Computed values

| Compound | Symmetry | System | Method | Remark | Result |
|---|---|---|---|---|---|
| MnAlSi | P4/nmm | - | r²SCAN | doubtful | K0 134 GPa |
| CuMnGaSe3 | P1 | - | PBEsol | - | volume 22.3 Å³ per atom |
| In5GaAs3Sb3 | Pmm2 | - | r²SCAN | - | lattice parameter a 4.423 Å; lattice parameter b 4.433 Å; lattice parameter c 18.82 Å |
| SrRhCoAs2(100) | I-4m2 | slab thickness = 3.9 Å | PBEsol | - | surface energy γ 1.13 J/m^2 |
| AgGaTeSe | I2_12_12_1 | - | PBEsol | - | E_form -0.28 eV per atom |
| ZrNiSi(11-20) | P6_3mc | slab thickness = 4.0 Å | PBEsol | - | electron work function 4.15 eV |
| PdAu2Cu4Sn5 | P3m1 | neutral palladium antisite on the tin site (site 5 of 5), 36-atom supercell | r2SCAN+SOC | - | electronic density of states near the Fermi level (within about 0.4 eV) 0.395 states/eV per atom |
| In2Ga2Al3N7 | Cm | neutral aluminum antisite on the indium site (site 1 of 2), vs. pure elements, 28 atoms/cell | r²SCAN | - | energy of formation -3.16 eV |
| RbNaZnS2(001) | C2/c | slab thickness = 10.6 Å | r²SCAN | - | valence band maximum below the vacuum level 4.62 eV |
| Ba2Ca2Ag4TeS3F4 | I4mm | - | r²SCAN | - | effective mass of electrons 0.37 m_e |
| AgCuZnSnSe4 | I-4 | Bi substituting for Sn, 1 in 4 | rev-vdW-DF2 | doubtful: it includes the strain energy of another functional's geometry | energy of substitution 0.81 eV |
| PbZnS2 | P3m1 | neutral Pb vacancy (3-fold site), 32-atom cell, from the pure elements | rVV10 | - | energy of formation 3.05 eV |
| Sr2Pd4CuGe3 | P-4m2 | neutral palladium vacancy (site 2 of 3), 30-atom supercell | HSE06 | - | electronic density of states near the Fermi level (within about 0.4 eV) 0.430 states/eV per atom |
| Rh8Ni | I4/mmm | (001) surface, 7.5 Å film | HSE06 | doubtful: it includes the strain energy of another functional's geometry | surface energy γ 2.64 J/m^2 |
| BaPtGe3 | I4mm | substitutional iron on the platinum site, substitution level 1/5 | r²SCAN | - | electronic density of states near the Fermi level (within about 0.4 eV) 0.372 states/eV per atom |
| ScAuSnS2Se | Cmcm | - | PET-MAD-S 1.6 (machine-learned potential) | - | G_VRH 19.58 GPa; Young's modulus (Voigt–Reuss–Hill average) 51.85 GPa; Poisson's ratio (Voigt–Reuss–Hill average) 0.324; polycrystalline longitudinal sound velocity 3.535 km s⁻¹; speed of sound (shear waves, polycrystal) 1.802 km s⁻¹; ΘD (elastic) 211.0 K |
| Nb4B2SnGe | P-6m2 | (11-20) surface, 6.5 Å film | HISS | doubtful: it includes the strain energy of another functional's geometry | surface energy γ 2.73 J/m^2 |
| RbUCuS3 | Cmcm | substitutional zinc on the copper site, substitution level 1/6 | vdW-DF2 | - | electronic density of states near the Fermi level (within about 0.4 eV) 0.545 states/eV per atom; electron spin polarization in an energy window around EF 98.57 %; total magnetization of the cell 13 μB; maximum atom-resolved spin moment 2.160 μB |
| Mn2IrRhCo2Al2 | P-4m2 | substitutional indium on the iridium site, substitution level 1/4 | r²SCAN | - | lattice parameter a 4.191 Å; lattice parameter c 5.927 Å; ⟨dNN⟩ (dopant site, 8-fold coordination) 2.690 Å; ΔV/V (per-atom volumes) 2.928 % |
| MgGaSnN3 | Cc | neutral magnesium antisite on the tin site, 36-atom supercell | MS-B86bl | doubtful: the moment doesn't fit the electron count, so bands are partly filled on this k-mesh | total magnetization of the cell 1.887 μB; maximum atom-resolved spin moment 0.470 μB |
| Cd7Se6Te | R3m | neutral cadmium vacancy (site 7 of 7), vs. pure elements, 42 atoms/cell | LAK | doubtful: it includes the strain energy of another functional's geometry | energy of formation 3.81 eV |
| SrPd2Bi | R-3m | substitutional phosphorus on the bismuth site, substitution level 1/8 | r²SCAN | doubtful | electronic density of states near the Fermi level (within about 0.4 eV) 0.428 states/eV per atom |
| B3As2Sb | I-4m2 | substitutional germanium on the arsenic site, substitution level 1/10 | r²SCAN | - | energy of substitution 0.91 eV |
| TaNb7P8 | Cmm2 | - | PBEsol+DMFT | - | long-time d-shell moment in the paramagnet (maximum over sites) 0.098 μB; largest equal-time local magnetic moment of any d shell 1.718 μB |
| InAl5P6 | C222 | - | HSE06 | - | computed maximum gap around the Fermi energy 2.329 eV; computed ε(lowest unoccupied) − ε(highest occupied) 2.329 eV |
| Ca3Ag2Zn | P4/mmm | - | r²SCAN | - | electronic density of states near the Fermi level (within about 0.4 eV) 0.660 states/eV per atom |
| La4Zn3Ga(11-20) | R-3m | slab thickness = 7.8 Å | PBEsol | doubtful: the cell's symmetry or starting geometry may have kept it from a lower structure | electron work function 3.17 eV |
| Ga2SSe2 | Imm2 | neutral gallium vacancy, 45-atom supercell | HSE06 | - | computed ε(lowest unoccupied) − ε(highest occupied) 0.842 eV; total magnetization of the cell 1 μB; maximum atom-resolved spin moment 0.413 μB |
| WNbSi2P2 | P4mm | - | PBEsol | - | volume 14.4 Å³ per atom |
| HfZrPd2Ge2 | Pmn21 | - | GAM | - | K0 148 GPa |
| Sr2CeO4 (distrontium cerium oxide) | Pbam | (010) slab, slab thickness = 10.3 Å | HSE06 | - | mean NN distance 2.274 Å; film thickness measured between the outermost atomic centers 8.819 Å; shortest interatomic distance 2.139 Å |
| VCo8 | I4/mmm | - | MEAM (force field) | - | elastic tensor component C44 93.20 GPa; Poisson's ratio (Voigt–Reuss–Hill average) 0.334; polycrystalline longitudinal sound velocity 5.788 km s⁻¹; speed of sound (shear waves, polycrystal) 2.893 km s⁻¹; ΘD (elastic) 433.3 K |